At the HSE06 on r2SCAN geometries level, an In atom (neighbours O at 2.04, 2.13, 2.13, 2.16, 2.28 and 2.65 Å; nearest metal Ga at 2.93 Å; 6.49 Å from the defect) at an O vacancy holding one H (charge 0; as H on metal; the missing O was bonded to 3 In and 1 Zn; nearest metals Zn at 1.8 Å, In at 2.2 Å, In at 2.4 Å, In at 2.6 Å and Zn at 3.0 Å) in amorphous form of InGaZnO4 (remark: a learned potential made the glass; it may ionize in a larger cell; this form is never the stable one in HSE06) shows a s-like net spin within the atom's PAW radius of 0.002 electrons, a p contribution to the atom's net spin in its projector augmented-wave (PAW) sphere of 0.001 electrons and a d-projected spin population within the atomic PAW sphere of 0.000 electrons.
According to HSE06 on r2SCAN geometries, an H atom (neighbours Ga at 1.59 Å (which has 3 O), Zn at 1.78 Å (3 O); nearest O at 2.15 and 2.53 Å) at an O vacancy with one H 3.4 Å away (charge 0; as H on metal; the missing O was bonded to 1 In, 2 Ga and 1 Zn; the metals nearest to the vacant site are In at 1.8 Å, Zn at 2.0 Å, Ga at 2.5 Å, Ga at 3.2 Å and Ga at 3.3 Å) in amorphous mixed oxide of indium, gallium and zinc in the atomic proportions 1:2:1 (remark: a learned potential made the glass; this form is never the stable one in HSE06) has a s-like net spin within the atom's PAW radius of -0.001 electrons.